Computed values

Crystal, System, Theory, Remark, Result
Na adatom on freestanding N-doped divacancy graphene with 4 N atoms substituted at the vacancy edge, -, rev-vdW-DF2 on r2SCAN+rVV10 geometries, the same calculation in r2SCAN+rVV10 missed its lab check, "maximum binding energy over all sites, relative to the free atom (positive = bound) 3.29 eV; E_TS (through-sheet penetration, free atom = 0) -2.28 eV; energy of the lowest-energy site referenced to the adatom on the pristine sheet -2.58 eV; relative energy of the pass-through transition state (zero: adatom on pristine sheet) -1.57 eV"
"interfacial Si dangling bond (O₂Si back-bonds) at the Si(001)/SiO2 interface, structural model 2", "0.9 Å into the amorphous SiO2 from interface 1, total charge 0, reaction: Si-H + H2O → Si-OH + H2", r2SCAN, one path at one site in one model; the products have a lower arrangement; not checked against measurements, reverse energy barrier 1.42 eV; E_FS − E_IS 0.05 eV
polar orthorhombic (Pca21) HfO2 with Gd on 12.5% of the cation sites and Ta on 12.5% of the cation sites, "stress-free, one quasi-random Hf24Gd4Ta4O64 cell, uniform polarization reversal with the polar and spacer layers swapping roles", r2SCAN+rVV10, this method missed its lab check; another path to the same state is lower; real films switch at far lower fields, "E_c (intrinsic, max. path slope, forward) 11.6 MV/cm; theoretical intrinsic coercivity from the steepest slope of the polarization-reversal path, backward 11.9 MV/cm"
"hydroxylated wurtzite ZnO(0001) with 5.6 bridging OH per nm², in which 5.5 OH per nm² have been swapped for Br", "reaction OH(surface) + HBr(g) → Br(surface) + H2O(g), 1.08 nm² slab cell", RPBE//r2SCAN+rVV10, not checked against measurements; the polar slab has an unscreened field, mean energy change of the reaction on going from zero to this coverage -1.03 eV; average ΔE of reaction over the coverage range from 3.7 per nm² to the present coverage -0.73 eV